When monoclinic strontium cadmium oxide Sr5CdO6 [C2/m] is calculated with r²SCAN+D3(BJ)-ATM (remark: without LO-TO splitting), the ω_max(Γ) is 447 1/cm.

When Ba2CdIn [Fm-3m] (on the lattice of Ba2ZnIn) is calculated with PBEsol (remark: without LO-TO splitting), the ω_max(Γ) is 101 1/cm.